Computed values

otherwise hydrogen-covered GaN(0001̄) surface, reaction C2H5* + H* → C2H6(g) (recombinative desorption) at two neighbouring top atoms (N-C2H5 and N-H), H adatoms at 0.75 per surface atom, 1.05 nm² cell by r2SCAN+rVV10 (remark: its electronic state is in doubt) => d(C–H) at the TS (bond formed) 1.26 Å, TS bond length of the N–C bond that is cleaved 4.01 Å, TS bond length of the N–H bond that is cleaved 1.35 Å, lower limit of the transition-state imaginary frequency 1225 cm^-1